Calculations on the (110) surface plane of MnCo5 [P4/mmm, no. 123] (film 10.3 angstroms in thickness) with HSE06 hybrid DFT yield a spin polarisation near the Fermi level of -1.01 % and a maximum site-projected spin moment of 4.106 μ_B.
Calculations on Rh substituting for Ir in LaIrO4 [P21/c] (1 in 4) with HSE06 hybrid DFT yield a spin polarisation near the Fermi level of -85.28 %, a total spin moment m_s of the cell of 4 μ_B and a maximum site-projected spin moment of 1.209 μ_B.
Calculations on a Fe dopant on a Co site (3-fold site) in CoAg [P-3m1, no. 164] (dopant: Fe, 6.25%) with GGA-PBEsol (remark: doubtful: differences from other cells or methods may come from unequal k-meshes, smearings or other settings) yield a spin polarisation near the Fermi level of -63.76 % and a total spin moment m_s of the cell of 26.74 μ_B.
Calculations on the (100) surface plane of Fe2NiAs [I4/mmm, no. 139] (film 7.0 angstroms in thickness) with TM (remark: doubtful) yield a spin polarisation near the Fermi level of -28.88 %.
Calculations on MgCo2O3 [Immm, no. 71] with r2SCAN meta-GGA (remark: not the ground state; doubtful) yield a spin polarisation near the Fermi level of -98.69 %.
With HSE06 hybrid DFT, we obtain for the (110) surface of Fe4ZnGa [C2/m] (14.0 Å film) (remark: doubtful) a spin polarisation near the Fermi level of -17.96 %.
With HSE12, we obtain for a Fe dopant on an Al site in L10 titanium aluminide (dopant: Fe, 25%) a spin polarisation near the Fermi level of 10.72 %, a total spin moment m_s of the cell of 1.047 μ_B and a maximum site-projected spin moment of 3.295 μ_B.
Calculations on a neutral Ni vacancy (next to 4 Cu and 8 Ni) in Ni3Cu4 [I4/mmm] (35-atom cell) with r2SCAN+rVV10 (remark: doubtful) yield a spin polarisation near the Fermi level of -39.11 % and a total spin moment m_s of the cell of 6.135 μ_B.